DFT results

Calculations on Si-site Sb in Sc₂AlSi₂ (scandium aluminum silicide) (space group C2/m) (site fraction 1/12) with r²SCAN+rVV10+SOC yield a density of states within about 0.4 eV of the Fermi level of 0.417 states/eV per atom.
Calculations on In₆AlP₃As₄ (space group Cm) with r²SCAN+rVV10+SOC yield a density of states within about 0.4 eV of the Fermi level of 0.408 states/eV per atom.
With HSE06, we obtain for a neutral B interstitial in Ca2Au3Zn4Sn (space group P-4m2) (30-atom cell) a density of states within about 0.4 eV of the Fermi level of 0.331 states/eV per atom.
With PBEsol, we obtain for Au-site Hf in A15 Ti₃Au (site fraction 1/8) a density of states within about 0.4 eV of the Fermi level of 1.203 states/eV per atom.
Calculations on C-site N (next to 6 Ti) in Ti₂W₂AlC₃ (titanium tungsten aluminum carbide) (space group P6̄m2) (5.56% N substitution) with HSE06 yield a density of states within about 0.4 eV of the Fermi level of 0.360 states/eV per atom.
With HSE06, we obtain for Zr-site Nb in Zr₂V₃W intermetallic (space group R3̄m) (12.5% Nb substitution) a density of states within about 0.4 eV of the Fermi level of 0.988 states/eV per atom.
With r²SCAN+D3(BJ), we obtain for a neutral Zr vacancy (site 1 of 2) in HfZr2PtTe8 (space group P3m1) (36-atom cell) a density of states within about 0.4 eV of the Fermi level of 0.377 states/eV per atom.
Calculations on neutral antisite Mo on the Ir sublattice in MoIrSi (molybdenum iridium silicide) (space group Pnma) (24-atom supercell) with revTPSS yield a density of states within about 0.4 eV of the Fermi level of 0.656 states/eV per atom.
Calculations on Hg substituting for In in Ag5InSn (space group C2/c) (1 in 4) with HSEsol yield a density of states within about 0.4 eV of the Fermi level of 0.217 states/eV per atom.
Calculations on neutral antisite Co on the Al sublattice (next to 2 Al, 5 Co and 3 Cu) in Co₂Cu₂Al₃ intermetallic (space group Cm) (35-atom supercell) with r2SCAN yield a density of states within about 0.4 eV of the Fermi level of 0.398 states/eV per atom, a spin polarisation near the Fermi level of -31.83 %, a net spin moment of the cell of 14.94 μB and a largest spin moment on one atom of 1.843 μB.
With PBEsol, we obtain for V₇CrC₄O₄ (space group Cm) a density of states within about 0.4 eV of the Fermi level of 0.696 states/eV per atom, a spin polarisation near the Fermi level of 6.89 % and a largest spin moment on one atom of 0.979 μB.
With r2SCAN, we obtain for Sr₂Ir₂O₇ (strontium iridium oxide) (space group Fd3̄m) (remark: doubtful) a density of states within about 0.4 eV of the Fermi level of 0.662 states/eV per atom and a spin polarisation near the Fermi level of -18.10 %.
With PBEsol, we obtain for ScZrBi (space group I4/mmm) a density of states within about 0.4 eV of the Fermi level of 0.921 states/eV per atom.
Calculations on Ti₂V₂Mn intermetallic (space group Fmmm) with r²SCAN+rVV10 yield a density of states within about 0.4 eV of the Fermi level of 1.167 states/eV per atom.
With MGGAC, we obtain for vanadium-site Zr in VW intermetallic (space group Pm3̄m) (site fraction 1/16) a density of states within about 0.4 eV of the Fermi level of 0.917 states/eV per atom.
With r2SCAN, we obtain for Sr₃Ca₂Al₅Sn intermetallic (space group P6̄m2) a density of states within about 0.4 eV of the Fermi level of 0.373 states/eV per atom.
Calculations on Pd₃NiGa₄ intermetallic (space group R3) with r2SCAN yield a density of states within about 0.4 eV of the Fermi level of 0.302 states/eV per atom.
With r2SCAN, we obtain for P-site Sb in WPO₅ (space group C2/c) (site fraction 1/4) (remark: doubtful: the average over energy may be far from the value at the Fermi level itself, and can even change the other way) a density of states within about 0.4 eV of the Fermi level of 0.270 states/eV per atom.
With TM, we obtain for vanadium-site Ca in CsCl-type VRu (6.25% Ca substitution) a density of states within about 0.4 eV of the Fermi level of 1.344 states/eV per atom.
Calculations on Si-site Pt in TaSi₂ (tantalum disilicide) (space group P3₂12) (site fraction 1/18) with PBEsol yield a density of states within about 0.4 eV of the Fermi level of 0.316 states/eV per atom.
With r2SCAN, we obtain for neutral antisite Cr on the W sublattice (site 2 of 2) in NbW₄CrN₆ (niobium tungsten chromium nitride) (space group P6̄m2) (48-atom supercell) (remark: not the ground state) a density of states within about 0.4 eV of the Fermi level of 0.471 states/eV per atom, a spin polarisation near the Fermi level of 26.41 %, a net spin moment of the cell of 10.32 μB and a largest spin moment on one atom of 2.483 μB.
With HSE06, we obtain for a neutral O-site vacancy (site 2 of 3) in NiTl₂PbO₆ (nickel thallium lead oxide) (space group C2) (30-atom supercell) a density of states within about 0.4 eV of the Fermi level of 0.007 states/eV per atom, a net spin moment of the cell of 2 μB and a largest spin moment on one atom of 1.652 μB.
With HSE06, we obtain for C-site P (next to 3 Hf and 3 Ti) in TiHf₂C₂N (space group P3m1) (site fraction 1/8) a density of states within about 0.4 eV of the Fermi level of 0.215 states/eV per atom.
With HSEsol, we obtain for a neutral Zn-site vacancy (site 3 of 3) in Zn₁₂In intermetallic (space group C2/m) (26-atom supercell) a density of states within about 0.4 eV of the Fermi level of 0.288 states/eV per atom.
With GFN1-xTB (tight binding), we obtain for Ti-site Ca in 1T-titanium(IV) selenide (site fraction 1/9) (remark: doubtful: it relaxed to a cell whose proportions differ from the given one's by over 8%) a density of states within about 0.4 eV of the Fermi level of 1.127 states/eV per atom.
Calculations on Sr₂CuO₃ (distrontium copper trioxide) (space group Immm) with AM05 yield a density of states within about 0.4 eV of the Fermi level of 0.127 states/eV per atom.
With PBEsol, we obtain for Al-site Pt in A15 triniobium aluminide (6.25% Pt substitution) a density of states within about 0.4 eV of the Fermi level of 1.184 states/eV per atom.
With r²SCAN+SOC, we obtain for Sc5Ir6Sn (space group C2/m) a density of states within about 0.4 eV of the Fermi level of 0.296 states/eV per atom.
Calculations on Br substituting for O in Mg2VO4 (space group Fd-3m) (1 in 16) with r2SCAN yield a density of states within about 0.4 eV of the Fermi level of 0.187 states/eV per atom, a spin polarisation near the Fermi level of 99.97 %, a net spin moment of the cell of 5 μB and a largest spin moment on one atom of 1.428 μB.
With PBEsol, we obtain for B-site C in ZrCo₃B₂ (zirconium cobalt boride) (space group P6/mmm) (site fraction 1/12) a density of states within about 0.4 eV of the Fermi level of 0.537 states/eV per atom.
With r2SCAN, we obtain for Mo2Ir5Pt (space group Amm2) a density of states within about 0.4 eV of the Fermi level of 0.709 states/eV per atom.
With LDA, we obtain for In-site Sb (site 1 of 2) in ordered In₀.₆Ga₀.₄Te (space group C2/m) (16.7% Sb substitution) a density of states within about 0.4 eV of the Fermi level of 0.429 states/eV per atom.